Calculations on m-Hf0.5Zr0.5O2 (P21/c) (-1% biaxial strain relative to the polar phase's (101) plane, lowest-energy orientation for this phase, one Hf16Zr16O64 SQS cell) with r2SCAN+rVV10 (remark: the monoclinic phase is strongly distorted) yield an effective coordination number of Hf of 6.0, a mean bond length of Hf of 2.100 Å, an effective coordination number of Zr of 6.1, a mean bond length of Zr of 2.119 Å, an effective coordination number of O of 3.1 and a mean bond length of O of 2.113 Å.
With r2SCAN+rVV10, we obtain for polar orthorhombic (Pca21) HfO2 ((101) film at -1% biaxial strain) an effective coordination number of Hf of 6.8, a mean bond length of Hf of 2.125 Å, an effective coordination number of O of 3.4 and a mean bond length of O of 2.123 Å.